Simulation summary

We ran PBEsol ΔSCF on r2SCAN+rVV10 geometries on a surface Ni atom (bonded to 4 Si, and to Mo of the adsorbate; 0.1 Å below the adsorbate-free surface's top heavy atom) beside reacted MoF6 (split into F4Mo (on Ni and Si) and 2 × F (on Si)) on bare NiSi(010), in the setting Pnma, whose b is the shortest axis (coverage 0.89 per nm²) (remark: its lab check passed, but had no case like this; the thin slab distorts; the surface is metastable, as it has a lower form; its calibration, in a metal, may not carry over; other products may be lower) and found that its core-level Ni 2p3/2 binding energy (from the Fermi level, calibrated to one measured line) is 852.85 eV. We ran PBEsol ΔSCF on r2SCAN+rVV10 geometries on a surface Ni atom (bonded to 6 Al and 4 Ni, and to Mg of the adsorbate; 0.1 Å below the adsorbate-free surface's top heavy atom; one of 2 alike) beside intact adsorbed MgCp2 on clean NiAl(110) (coverage 1.08 per nm²) (remark: its lab check passed, but had no case like this; partly dissociated, with a bond stretched by over 18%) and found that its core-level Ni 2p3/2 binding energy (from the Fermi level, calibrated to one measured line) is 852.67 eV and its core-level Ni 2p3/2 binding-energy shift (relative to the substrate's own line) is -0.20 eV.